Simulation summary

amorphous InGaZnO4, Zn atom (bonded to 5 O at 1.96 to 2.38 Å), defect-free, quenched sample 6; LAK on r²SCAN geometries (remark: such values missed their lab check; a learned potential made the glass); quadrupole coupling C_Q of ⁶⁷Zn: -18.9 MHz
reaction Ru(hfac)* → Ru* + hfac* on Ru(0001), hfac: hexafluoroacetylacetonate; RPBE//rev-vdW-DF2 (remark: this method puts whole depositions too far uphill); reaction energy (each species adsorbed separately): -0.18 eV